Simulation summary

Compound; System; Method; Remark; Ga 1s binding energy shift without final-state effects, relative to the Ga average in the defect-free film [eV]; Initial-state Ga 1s core-level shift (CLS) from the same atom's binding energy in the pristine structure [eV]
non-crystalline InGaZnO4; "Ga atom (bonded to 4 O; 2.30 Å from the defect) at an O vacancy holding two H (charge +2; as one H on metal and a hydroxyl; the missing O was bonded to 3 In; nearest metals In at 2.0 Å, In at 2.1 Å, In at 2.3 Å, Zn at 3.1 Å and In at 3.2 Å)"; DFT-r2SCAN; "not checked against measurements; a learned potential made the glass; without the cell's charged background, about 0.2 eV higher per unit of positive charge; with the core hole its sign may differ"; 0.20; 0.32